Computed values

Compound & Space group & System & Functional & Remark & Result \\
\hline
tetragonal AgZn$_{2}$Ga & P4/mmm & (110)-oriented surface, 9.6 Å thick & mBEEF & doubtful & DOS within ~0.2 eV of E$_{F}$ 0.209 states/eV per atom \\
monoclinic La$_{2}$Ag$_{2}$O$_{5}$ & C2/m & (100)-oriented surface, 12.3 Å thick & r2SCAN meta-GGA & - & ⟨d$_{NN}$⟩ 2.151 Å; film thickness (nucleus to nucleus) 10.59 Å; shortest interatomic distance 2.058 Å \\